First-principles data

FeInTeO6 in P42nm, T = 300 K by r²SCAN+U => median mean free path of heat-carrying phonons 70 nm, v_median of heat-carrying phonons 3.5 km s⁻¹, κ-weighted median phonon relaxation time 17 ps
Mg3Al2N4 in C2/c, T = 300 K by DFT-r2SCAN => median mean free path of heat-carrying phonons 45 nm, v_median of heat-carrying phonons 6.0 km s⁻¹, κ-weighted median phonon relaxation time 6.3 ps
Sc2VO4(AsO4) in I-4m2, at 600 K by DFT-r2SCAN => median mean free path of heat-carrying phonons 3.0 nm, v_median of heat-carrying phonons 2.9 km s⁻¹, κ-weighted median phonon relaxation time 0.80 ps
tetragonal TlSe, T = 300 K by r²SCAN+rVV10 => median mean free path of heat-carrying phonons 3.6 nm, v_median of heat-carrying phonons 1.2 km s⁻¹, κ-weighted median phonon relaxation time 3.1 ps